Calculated properties

Crystal, Theory, Remark, "Common logarithm of the rate constant of the forward reaction in s⁻¹ per site, at 200 °C and unit coverages", "Common logarithm of the rate constant of the forward reaction in s⁻¹ per site, at 300 °C and unit coverages", "Common logarithm of the rate constant of the forward reaction in s⁻¹ per site, at 400 °C and unit coverages", "lg(k_rev/s⁻¹) at 300 °C, site-normalised, unit coverages"
surface step CH3CC* + O* → CH2CC* + OH* on the (0001) face of ruthenium, harmonic transition-state theory on rev-vdW-DF2, this method missed its lab check on barriers, -2.5, 0.1, 1.9, 7.2
reaction Mo(Cp)* + H* → Mo* + CpH* on Mo(111), harmonic transition-state theory on optB88-vdW//rev-vdW-DF2, "the same calculation in rev-vdW-DF2 missed its lab check on barriers; only an estimate, as no saddle converged", -10.2, -6.3, -3.5, 5.3